Relaxed structures from a DFT study of Co substituting for Ni at the Σ5 (210)[001] symmetric tilt grain boundary in fluorite NiSi2

They can include metastable forms and reference structures, such as a clean host or a free molecule. Learned potentials proposed many of the starting structures, and made any amorphous part.

A slab (84 Ni and 168 Si atoms), relaxed in r2SCAN with the first 42 atoms held:
252
Lattice="10.7722 0 0 5.3861 12.0437 0 0 0 38.74" pbc="T T F"
Si 4.012 5.509 17.195
Si 6.872 5.541 17.186
Si 9.374 5.605 17.165
Si 12.158 5.59 17.237
Si 12.091 11.531 17.195
Si 6.681 11.626 17.165
Si 9.465 11.612 17.237
Si 14.951 11.562 17.186
Ni 5.518 3.776 17.561
Ni 10.69 3.77 17.592
Ni 7.997 9.792 17.592
Ni 13.597 9.798 17.561
Si 9.658 1.778 18.172
Si 6.965 7.8 18.172
Si 6.601 1.78 18.279
Si 3.908 7.803 18.279
Si 2.777 2.06 18.673
Si 10.856 8.082 18.673
Si 12.164 4.05 19.293
Si 4.039 4.059 19.288
Ni 2.717 5.968 19.281
Si 9.471 10.072 19.293
Si 12.118 10.081 19.288
Ni 10.796 11.989 19.281
Si 9.286 4.133 19.361
Si 6.593 10.155 19.361
Si 6.804 3.947 19.474
Si 14.883 9.969 19.474
Ni 10.624 0.05 19.753
Ni 7.931 6.073 19.753
Si 1.223 1.742 20.458
Si 4.324 1.721 20.476
Ni 6.716 1.801 20.549
Si 9.167 1.834 20.487
Si 12.403 7.743 20.476
Ni 4.023 7.823 20.549
Si 9.302 7.764 20.458
Si 6.474 7.856 20.487
Ni 10.736 3.636 21.116
Ni 8.043 9.658 21.116
Ni 5.267 3.76 21.173
Ni 13.346 9.782 21.173
Si 9.574 1.831 6.538
Si 6.78 7.771 6.485
Si 1.17 1.879 6.676
Si 9.162 8.06 6.728
Ni 8.105 5.998 7.148
Ni 5.432 11.941 7.151
Si 4.271 4.102 7.421
Si 6.955 10.134 7.446
Si 9.473 4.113 7.523
Si 6.704 4.189 7.582
Si 12.197 10.247 7.621
Si 14.677 10.211 7.57
Ni 9.396 10.148 7.658
Si 3.909 6.411 8.042
Ni 2.841 2.361 8.132
Ni 5.255 8.344 8.118
Ni 10.947 8.375 8.146
Ni 8.002 2.334 8.214
Si 4.085 0.411 8.545
Si 6.669 0.478 8.597
Si 12.254 6.611 8.591
Si 9.597 6.58 8.724
Si 9.381 0.533 8.765
Si 1.427 0.59 8.777
Si 6.648 6.584 8.754
Ni 10.854 4.793 9.389
Ni 2.749 4.824 9.504
Ni 5.347 4.833 9.487
Ni 8.023 10.825 9.487
Ni 13.46 10.832 9.54
Si 1.357 2.93 9.826
Si 9.468 9.056 9.808
Si 4.107 2.911 9.904
Si 6.688 3.003 9.925
Si 9.464 3.008 9.876
Si 4.025 8.998 9.91
Si 6.69 8.988 9.853
Si 12.165 8.979 9.943
Ni 5.388 1.13 10.509
Ni 8.122 7.225 10.509
Ni 10.775 1.199 10.563
Ni 13.479 7.2 10.602
Si 9.471 5.42 11.102
Si 6.747 5.451 11.145
Si 9.434 11.426 11.145
Si 12.085 5.453 11.223
Si 6.724 11.449 11.175
Si 12.112 11.448 11.191
Si 14.834 11.445 11.186
Si 4.105 5.466 11.269
Ni 8.095 3.627 11.707
Ni 5.411 9.625 11.741
Ni 2.713 3.619 11.797
Ni 10.786 9.628 11.768
Si 1.358 1.841 12.317
Si 4.057 1.805 12.287
Si 6.747 1.799 12.273
Si 9.433 1.828 12.318
Si 4.073 7.827 12.316
Si 12.126 7.827 12.331
Si 6.779 7.85 12.303
Si 9.419 7.856 12.31
Ni 2.712 0.045 12.955
Ni 8.089 0.04 12.975
Ni 5.448 6.07 13.004
Ni 10.749 6.065 12.978
Si 6.762 4.25 13.518
Si 9.432 4.254 13.513
Si 6.759 10.283 13.518
Si 14.819 10.271 13.516
Si 4.07 4.256 13.572
Si 12.123 4.259 13.566
Si 9.439 10.28 13.561
Si 12.13 10.268 13.572
Ni 5.42 2.425 14.056
Ni 10.77 2.451 14.094
Ni 13.489 8.446 14.085
Ni 8.085 8.481 14.105
Si 1.374 0.692 14.747
Si 9.424 0.666 14.744
Si 6.758 0.65 14.754
Si 4.042 0.679 14.769
Si 4.071 6.674 14.758
Si 6.755 6.693 14.765
Si 9.439 6.717 14.764
Si 12.112 6.696 14.775
Ni 8.099 4.896 15.286
Ni 5.399 10.926 15.27
Ni 2.705 4.902 15.356
Ni 10.781 10.923 15.364
Si 4.083 3.055 15.932
Si 6.77 3.052 15.854
Si 9.424 3.094 15.859
Si 4.078 9.078 15.86
Si 6.725 9.124 15.86
Si 12.158 9.08 15.944
Si 12.106 3.089 15.951
Si 9.416 9.115 15.956
Ni 2.691 1.306 16.551
Ni 8.095 1.273 16.567
Ni 5.404 7.296 16.569
Ni 10.768 7.329 16.554
Si 12.157 5.448 21.507
Si 4.002 5.647 21.487
Si 9.464 11.471 21.507
Si 12.081 11.669 21.487
Si 9.383 5.471 21.585
Si 6.69 11.493 21.585
Si 6.712 5.463 21.666
Si 14.791 11.485 21.666
Ni 2.716 1.215 22.197
Ni 10.795 7.237 22.196
Ni 8.157 1.228 22.425
Ni 5.464 7.251 22.425
Si 1.356 3.01 22.842
Si 6.722 3.005 22.783
Si 9.435 9.033 22.842
Si 14.801 9.027 22.783
Si 4.016 3.032 22.877
Si 9.463 3.026 22.934
Si 6.771 9.048 22.934
Si 12.095 9.054 22.877
Ni 8.105 4.831 23.442
Ni 2.672 4.867 23.363
Ni 5.412 10.853 23.442
Ni 10.752 10.888 23.364
Si 1.389 0.595 24.017
Si 4.038 0.619 24.006
Si 9.468 6.617 24.016
Si 12.117 6.641 24.006
Si 6.737 0.59 24.079
Si 9.473 0.591 24.11
Si 4.044 6.612 24.079
Si 6.78 6.613 24.109
Ni 5.387 2.394 24.643
Ni 13.466 8.416 24.643
Ni 10.851 2.388 24.691
Ni 8.158 8.41 24.69
Si 4.049 4.213 25.195
Si 6.74 4.18 25.232
Si 9.461 4.191 25.241
Si 12.161 4.219 25.221
Si 6.768 10.213 25.241
Si 9.468 10.241 25.221
Si 12.128 10.235 25.195
Si 14.819 10.202 25.232
Ni 10.803 6.004 25.79
Ni 8.11 12.026 25.79
Ni 5.393 5.978 25.869
Ni 13.472 12 25.869
Si 4.073 1.769 26.446
Si 12.152 7.79 26.446
Si 1.395 1.757 26.468
Si 6.737 1.776 26.458
Si 9.444 1.756 26.452
Si 4.044 7.798 26.458
Si 6.751 7.778 26.452
Si 9.474 7.779 26.468
Ni 2.747 3.577 27.003
Ni 8.096 3.55 27.009
Ni 5.403 9.572 27.009
Ni 10.826 9.598 27.004
Si 9.424 5.381 27.587
Si 12.163 5.386 27.581
Si 6.731 11.402 27.587
Si 9.47 11.408 27.581
Si 6.749 5.339 27.678
Si 4.069 5.362 27.678
Si 12.148 11.384 27.679
Si 14.828 11.361 27.678
Ni 10.785 1.12 28.191
Ni 5.409 1.158 28.22
Ni 8.092 7.142 28.191
Ni 13.488 7.18 28.22
Si 1.337 2.936 28.802
Si 9.417 8.957 28.802
Si 4.052 2.943 28.889
Si 9.452 2.912 28.853
Si 6.758 8.934 28.853
Si 12.131 8.965 28.889
Si 6.771 2.966 28.961
Si 4.078 8.988 28.961
Ni 10.788 4.751 29.221
Ni 8.095 10.773 29.221
Ni 5.402 4.742 29.411
Ni 13.482 10.764 29.411
Si 3.985 0.489 29.996
Si 6.826 0.529 30.021
Si 12.064 6.511 29.996
Si 4.133 6.551 30.021
Si 9.499 0.49 30.105
Si 6.806 6.512 30.105
Si 1.239 0.382 30.212
Si 9.318 6.404 30.212
Ni 2.582 2.252 30.549
Ni 10.661 8.274 30.549
Ni 8.194 2.322 30.627
Ni 5.5 8.344 30.627
Si 9.597 4.099 31.179
Si 12.043 4.113 31.161
Si 6.904 10.121 31.179
Si 9.35 10.135 31.161
Si 4.048 4.039 31.254
Si 12.127 10.061 31.254
Ni 2.701 5.902 31.626
Ni 10.78 11.924 31.626
Si 6.529 1.87 32.075
Si 3.836 7.892 32.075
Si 4.157 1.774 32.237
Si 12.236 7.795 32.237

A slab (1 Co, 83 Ni and 168 Si atoms), relaxed in r2SCAN with the first 42 atoms held:
252
Lattice="10.7722 0 0 5.3861 12.0437 0 0 0 38.74" pbc="T T F"
Si 4.012 5.509 17.195
Si 6.872 5.541 17.186
Si 9.374 5.605 17.165
Si 12.158 5.59 17.237
Si 12.091 11.531 17.195
Si 6.681 11.626 17.165
Si 9.465 11.612 17.237
Si 14.951 11.562 17.186
Ni 5.518 3.776 17.561
Ni 10.69 3.77 17.592
Ni 7.997 9.792 17.592
Ni 13.597 9.798 17.561
Si 9.658 1.778 18.172
Si 6.965 7.8 18.172
Si 6.601 1.78 18.279
Si 3.908 7.803 18.279
Si 2.777 2.06 18.673
Si 10.856 8.082 18.673
Si 12.164 4.05 19.293
Si 4.039 4.059 19.288
Ni 2.717 5.968 19.281
Si 9.471 10.072 19.293
Si 12.118 10.081 19.288
Ni 10.796 11.989 19.281
Si 9.286 4.133 19.361
Si 6.593 10.155 19.361
Si 6.804 3.947 19.474
Si 14.883 9.969 19.474
Ni 10.624 0.05 19.753
Ni 7.931 6.073 19.753
Si 1.223 1.742 20.458
Si 4.324 1.721 20.476
Ni 6.716 1.801 20.549
Si 9.167 1.834 20.487
Si 12.403 7.743 20.476
Ni 4.023 7.823 20.549
Si 9.302 7.764 20.458
Si 6.474 7.856 20.487
Ni 10.736 3.636 21.116
Ni 8.043 9.658 21.116
Ni 5.267 3.76 21.173
Ni 13.346 9.782 21.173
Si 9.516 1.738 6.508
Si 6.82 7.759 6.506
Si 1.12 2.015 6.761
Si 9.195 8.042 6.764
Ni 8.135 5.954 7.137
Ni 5.443 11.975 7.137
Si 9.695 4.137 7.479
Si 6.623 4.196 7.549
Si 7.004 10.157 7.478
Si 14.7 10.218 7.548
Si 4.099 4.178 7.629
Si 12.177 10.2 7.63
Ni 12.166 4.109 7.696
Ni 9.478 10.133 7.698
Ni 8.035 2.371 8.143
Ni 5.34 8.393 8.142
Ni 2.885 2.255 8.202
Ni 10.963 8.276 8.202
Si 4.138 0.371 8.55
Si 12.216 6.392 8.549
Si 6.695 0.511 8.588
Si 4.001 6.533 8.588
Si 1.44 0.542 8.798
Si 9.406 0.558 8.764
Si 6.713 6.58 8.765
Si 9.519 6.563 8.798
Ni 5.392 4.84 9.512
Ni 10.76 4.783 9.516
Ni 8.068 10.805 9.515
Ni 13.471 10.861 9.512
Si 1.407 3.007 9.841
Si 9.487 9.029 9.842
Si 6.736 3.007 9.899
Si 9.41 2.985 9.894
Si 4.042 9.029 9.899
Si 6.717 9.007 9.894
Si 4.092 2.992 9.951
Si 12.171 9.013 9.951
Ni 5.421 1.169 10.507
Ni 13.501 7.19 10.506
Ni 10.79 1.21 10.558
Ni 8.098 7.233 10.558
Si 4.043 5.434 11.184
Si 6.759 5.443 11.184
Si 9.426 5.427 11.175
Si 12.159 5.43 11.154
Si 6.733 11.449 11.174
Si 9.466 11.451 11.154
Si 12.122 11.456 11.184
Si 14.838 11.464 11.184
Ni 8.084 3.613 11.747
Ni 5.391 9.635 11.747
Ni 2.722 3.621 11.784
Ni 10.801 9.643 11.784
Si 1.361 1.84 12.321
Si 4.07 1.803 12.291
Si 6.747 1.801 12.296
Si 9.442 1.827 12.322
Si 4.054 7.823 12.295
Si 6.748 7.849 12.322
Si 12.15 7.825 12.291
Si 9.44 7.862 12.321
Ni 2.719 0.042 12.957
Ni 8.091 0.036 12.977
Ni 5.398 6.058 12.977
Ni 10.798 6.064 12.957
Si 6.736 4.249 13.523
Si 9.453 4.261 13.517
Si 6.76 10.283 13.517
Si 14.815 10.271 13.523
Si 4.057 4.247 13.58
Si 12.135 4.256 13.565
Si 9.443 10.278 13.565
Si 12.136 10.269 13.581
Ni 5.409 2.419 14.076
Ni 10.776 2.452 14.102
Ni 13.488 8.441 14.076
Ni 8.083 8.473 14.102
Si 1.378 0.691 14.747
Si 9.429 0.666 14.745
Si 6.736 6.688 14.745
Si 9.457 6.713 14.747
Si 6.756 0.647 14.755
Si 4.039 0.672 14.777
Si 4.063 6.669 14.755
Si 12.118 6.694 14.777
Ni 8.097 4.904 15.271
Ni 5.404 10.926 15.271
Ni 2.702 4.897 15.369
Ni 10.781 10.919 15.369
Si 4.079 3.054 15.94
Si 6.772 3.056 15.856
Si 9.421 3.098 15.859
Si 4.079 9.077 15.856
Si 6.728 9.12 15.859
Si 12.159 9.076 15.94
Si 12.105 3.088 15.955
Si 9.412 9.11 15.955
Ni 2.688 1.305 16.555
Ni 8.096 1.273 16.565
Ni 5.402 7.295 16.565
Ni 10.767 7.327 16.555
Si 12.157 5.449 21.507
Si 4.002 5.648 21.487
Si 9.464 11.471 21.506
Si 12.081 11.669 21.487
Si 9.384 5.471 21.585
Si 6.691 11.493 21.586
Si 6.712 5.463 21.666
Si 14.791 11.485 21.666
Ni 2.716 1.216 22.196
Ni 10.794 7.237 22.196
Ni 8.158 1.228 22.425
Ni 5.465 7.251 22.424
Si 1.355 3.011 22.843
Si 6.722 3.005 22.783
Si 9.435 9.033 22.843
Si 14.802 9.028 22.78
Si 4.016 3.033 22.877
Si 9.464 3.026 22.934
Si 6.771 9.048 22.934
Si 12.093 9.055 22.873
Ni 8.105 4.831 23.442
Ni 2.672 4.867 23.364
Ni 5.413 10.854 23.443
Ni 10.751 10.89 23.362
Si 1.389 0.597 24.017
Si 4.038 0.62 24.007
Si 9.468 6.617 24.016
Si 12.117 6.641 24.007
Si 6.737 0.591 24.08
Si 9.473 0.591 24.111
Si 4.044 6.613 24.077
Si 6.781 6.613 24.109
Ni 5.387 2.394 24.644
Ni 13.466 8.419 24.635
Ni 10.85 2.388 24.692
Ni 8.158 8.41 24.693
Si 4.048 4.213 25.195
Si 6.739 4.18 25.233
Si 9.461 4.191 25.242
Si 12.161 4.218 25.222
Si 6.769 10.214 25.242
Si 9.467 10.242 25.218
Si 12.127 10.235 25.193
Si 14.819 10.202 25.231
Ni 10.804 6.003 25.791
Ni 8.11 12.027 25.791
Ni 5.393 5.978 25.867
Ni 13.473 11.998 25.872
Si 4.074 1.77 26.448
Si 4.046 7.801 26.447
Si 12.15 7.794 26.436
Si 1.395 1.758 26.47
Si 6.738 1.775 26.459
Si 9.444 1.755 26.454
Si 6.75 7.777 26.453
Si 9.474 7.777 26.47
Ni 8.096 3.55 27.01
Ni 2.747 3.576 27.004
Ni 5.404 9.572 27.009
Ni 10.824 9.6 27
Si 9.423 5.381 27.587
Si 12.165 5.389 27.584
Si 6.729 11.404 27.585
Si 9.47 11.408 27.581
Si 6.748 5.338 27.677
Si 4.068 5.366 27.678
Si 12.149 11.381 27.682
Si 14.829 11.358 27.681
Ni 10.784 1.12 28.193
Ni 5.412 1.156 28.221
Ni 8.09 7.139 28.195
Ni 13.488 7.19 28.2
Si 1.337 2.937 28.807
Si 9.414 8.961 28.797
Si 4.053 2.943 28.893
Si 9.453 2.914 28.854
Si 6.758 8.933 28.854
Si 12.129 8.964 28.887
Si 6.771 2.966 28.964
Si 4.078 8.981 28.964
Ni 10.788 4.753 29.221
Ni 8.092 10.776 29.219
Ni 5.401 4.74 29.407
Ni 13.483 10.758 29.418
Si 3.985 0.49 29.994
Si 6.828 0.527 30.024
Si 4.104 6.537 30.015
Si 12.087 6.504 29.993
Si 9.5 0.488 30.108
Si 6.797 6.507 30.112
Si 1.238 0.382 30.213
Si 9.325 6.4 30.208
Ni 10.658 8.275 30.541
Ni 2.581 2.253 30.551
Ni 8.197 2.321 30.629
Ni 5.5 8.341 30.63
Si 9.611 4.089 31.181
Si 12.066 4.142 31.163
Si 6.904 10.117 31.176
Si 9.353 10.137 31.157
Si 4.004 4.079 31.256
Si 12.124 10.06 31.266
Co 2.702 5.939 31.622
Ni 10.778 11.925 31.625
Si 6.532 1.87 32.078
Si 3.875 7.814 32.105
Si 4.166 1.787 32.22
Si 12.243 7.785 32.194

A slab (1 Co, 83 Ni and 168 Si atoms), relaxed in r2SCAN with the first 42 atoms held:
252
Lattice="10.7722 0 0 5.3861 12.0437 0 0 0 38.74" pbc="T T F"
Si 4.012 5.509 17.195
Si 6.872 5.541 17.186
Si 9.374 5.605 17.165
Si 12.158 5.59 17.237
Si 12.091 11.531 17.195
Si 6.681 11.626 17.165
Si 9.465 11.612 17.237
Si 14.951 11.562 17.186
Ni 5.518 3.776 17.561
Ni 10.69 3.77 17.592
Ni 7.997 9.792 17.592
Ni 13.597 9.798 17.561
Si 9.658 1.778 18.172
Si 6.965 7.8 18.172
Si 6.601 1.78 18.279
Si 3.908 7.803 18.279
Si 2.777 2.06 18.673
Si 10.856 8.082 18.673
Si 12.164 4.05 19.293
Si 4.039 4.059 19.288
Ni 2.717 5.968 19.281
Si 9.471 10.072 19.293
Si 12.118 10.081 19.288
Ni 10.796 11.989 19.281
Si 9.286 4.133 19.361
Si 6.593 10.155 19.361
Si 6.804 3.947 19.474
Si 14.883 9.969 19.474
Ni 10.624 0.05 19.753
Ni 7.931 6.073 19.753
Si 1.223 1.742 20.458
Si 4.324 1.721 20.476
Ni 6.716 1.801 20.549
Si 9.167 1.834 20.487
Si 12.403 7.743 20.476
Ni 4.023 7.823 20.549
Si 9.302 7.764 20.458
Si 6.474 7.856 20.487
Ni 10.736 3.636 21.116
Ni 8.043 9.658 21.116
Ni 5.267 3.76 21.173
Ni 13.346 9.782 21.173
Si 9.521 1.742 6.509
Si 6.826 7.763 6.508
Si 1.126 2.017 6.761
Si 9.202 8.042 6.763
Ni 8.139 5.956 7.136
Ni 5.447 11.977 7.136
Si 9.698 4.139 7.479
Si 6.626 4.198 7.548
Si 7.007 10.159 7.478
Si 14.704 10.22 7.548
Si 4.101 4.18 7.629
Si 12.18 10.202 7.63
Ni 12.174 4.111 7.698
Ni 9.485 10.135 7.698
Ni 8.038 2.372 8.142
Ni 5.344 8.394 8.142
Ni 2.889 2.255 8.202
Ni 10.968 8.276 8.202
Si 4.142 0.371 8.55
Si 12.22 6.392 8.549
Si 6.699 0.513 8.589
Si 4.005 6.534 8.589
Si 1.443 0.543 8.798
Si 9.41 0.559 8.764
Si 6.716 6.581 8.764
Si 9.522 6.565 8.798
Ni 5.395 4.841 9.513
Ni 10.763 4.783 9.515
Ni 8.071 10.805 9.515
Ni 13.474 10.863 9.513
Si 1.41 3.008 9.841
Si 9.49 9.03 9.841
Si 6.739 3.008 9.899
Si 9.413 2.986 9.894
Si 4.045 9.03 9.899
Si 6.72 9.008 9.894
Si 4.095 2.993 9.952
Si 12.174 9.015 9.952
Ni 5.424 1.17 10.507
Ni 13.503 7.192 10.506
Ni 10.793 1.212 10.558
Ni 8.1 7.234 10.558
Si 4.045 5.435 11.184
Si 6.762 5.444 11.184
Si 9.429 5.428 11.174
Si 12.162 5.431 11.154
Si 6.736 11.45 11.174
Si 9.469 11.452 11.154
Si 12.124 11.457 11.184
Si 14.841 11.466 11.184
Ni 8.086 3.614 11.747
Ni 5.393 9.636 11.747
Ni 2.724 3.622 11.784
Ni 10.803 9.644 11.784
Si 1.363 1.841 12.322
Si 4.073 1.804 12.29
Si 6.749 1.802 12.296
Si 9.444 1.828 12.322
Si 4.056 7.824 12.296
Si 6.751 7.85 12.322
Si 12.152 7.825 12.29
Si 9.442 7.863 12.322
Ni 2.721 0.043 12.957
Ni 8.093 0.037 12.977
Ni 5.4 6.059 12.977
Ni 10.8 6.065 12.957
Si 6.738 4.25 13.523
Si 9.455 4.262 13.517
Si 6.762 10.283 13.517
Si 14.817 10.271 13.523
Si 4.059 4.248 13.581
Si 12.137 4.256 13.565
Si 9.444 10.278 13.565
Si 12.138 10.27 13.581
Ni 5.411 2.419 14.076
Ni 10.778 2.452 14.102
Ni 13.49 8.441 14.076
Ni 8.085 8.474 14.103
Si 1.379 0.692 14.746
Si 9.43 0.666 14.745
Si 6.737 6.688 14.745
Si 9.458 6.713 14.747
Si 6.757 0.647 14.755
Si 4.04 0.673 14.777
Si 4.064 6.669 14.755
Si 12.119 6.695 14.777
Ni 8.098 4.905 15.271
Ni 5.405 10.926 15.271
Ni 2.703 4.898 15.369
Ni 10.782 10.92 15.369
Si 4.08 3.054 15.94
Si 6.773 3.056 15.857
Si 9.422 3.098 15.859
Si 4.08 9.078 15.856
Si 6.729 9.12 15.859
Si 12.159 9.076 15.94
Si 12.106 3.088 15.955
Si 9.413 9.11 15.955
Ni 2.688 1.305 16.555
Ni 8.096 1.273 16.565
Ni 5.403 7.295 16.565
Ni 10.768 7.327 16.555
Si 12.156 5.449 21.504
Si 4.002 5.648 21.486
Si 9.463 11.471 21.506
Si 12.081 11.669 21.487
Si 9.383 5.471 21.587
Si 6.691 11.493 21.585
Si 6.712 5.463 21.666
Si 14.791 11.485 21.666
Ni 2.715 1.215 22.196
Ni 10.794 7.237 22.196
Ni 8.157 1.228 22.425
Ni 5.464 7.25 22.425
Si 1.355 3.011 22.843
Si 6.722 3.005 22.782
Si 9.433 9.033 22.843
Si 14.8 9.026 22.783
Si 4.015 3.032 22.875
Si 9.462 3.027 22.934
Si 6.771 9.047 22.934
Si 12.094 9.054 22.876
Ni 8.104 4.832 23.445
Ni 2.672 4.869 23.357
Ni 5.413 10.852 23.44
Ni 10.749 10.889 23.362
Si 1.388 0.597 24.017
Si 4.037 0.621 24.007
Si 9.467 6.618 24.017
Si 12.116 6.639 24.006
Si 6.735 0.59 24.078
Si 9.475 0.591 24.108
Si 4.042 6.612 24.078
Si 6.779 6.614 24.111
Ni 5.386 2.395 24.64
Ni 13.464 8.414 24.643
Ni 10.849 2.389 24.691
Ni 8.156 8.411 24.693
Si 4.047 4.213 25.19
Si 6.737 4.18 25.234
Si 9.46 4.19 25.245
Si 12.16 4.22 25.215
Si 6.766 10.215 25.242
Si 9.466 10.242 25.221
Si 12.127 10.234 25.193
Si 14.819 10.2 25.23
Ni 10.803 6.003 25.79
Ni 8.109 12.029 25.79
Ni 5.389 5.978 25.869
Ni 13.473 11.996 25.863
Si 4.072 1.773 26.446
Si 9.438 1.756 26.449
Si 12.151 7.789 26.448
Si 1.393 1.761 26.472
Si 6.739 1.775 26.452
Si 4.041 7.796 26.459
Si 6.749 7.775 26.453
Si 9.476 7.779 26.467
Ni 8.092 3.549 27.014
Ni 2.745 3.581 26.991
Ni 5.401 9.571 27.009
Ni 10.826 9.6 27.001
Si 9.423 5.379 27.587
Si 12.164 5.38 27.585
Si 6.726 11.406 27.584
Si 9.47 11.411 27.581
Si 6.75 5.342 27.675
Si 4.065 5.358 27.682
Si 12.149 11.386 27.675
Si 14.822 11.358 27.677
Ni 10.774 1.116 28.184
Ni 5.412 1.159 28.208
Ni 8.095 7.142 28.189
Ni 13.488 7.18 28.224
Si 1.354 2.918 28.815
Si 9.413 8.961 28.797
Si 4.041 2.941 28.893
Si 9.453 2.909 28.858
Si 6.756 8.932 28.852
Si 12.126 8.965 28.889
Si 6.764 2.966 28.974
Si 4.071 8.992 28.96
Ni 10.787 4.745 29.218
Ni 8.089 10.772 29.215
Ni 5.405 4.751 29.409
Ni 13.474 10.768 29.413
Si 3.981 0.493 29.983
Si 6.815 0.545 30.014
Si 4.131 6.549 30.03
Si 12.053 6.51 29.995
Si 9.502 0.49 30.102
Si 6.805 6.52 30.105
Si 1.264 0.426 30.196
Si 9.316 6.398 30.211
Co 2.623 2.274 30.534
Ni 10.65 8.275 30.545
Ni 8.196 2.319 30.639
Ni 5.495 8.352 30.626
Si 12.073 4.097 31.146
Si 4.009 4.069 31.225
Si 9.612 4.093 31.178
Si 6.891 10.142 31.162
Si 9.344 10.144 31.155
Si 12.13 10.049 31.258
Ni 2.685 5.931 31.632
Ni 10.788 11.909 31.622
Si 4.193 1.794 32.145
Si 6.574 1.797 32.136
Si 3.808 7.938 32.056
Si 12.211 7.795 32.245
